crystal & functional & remark & W$_{sep}$ (to plain, relaxed crystal faces) [J m-2] & work of separation of the perfect crystal along the grain boundary planes [J m-2] \\
\hline
(0001) twin grain boundary in WC-structured WC & r2SCAN & not checked against measurements & 9.21 & 9.97 \\
Σ35 (513)[11-2] symmetric tilt grain boundary in fcc Al & r2SCAN & not checked against measurements & 1.67 & 2.25 \\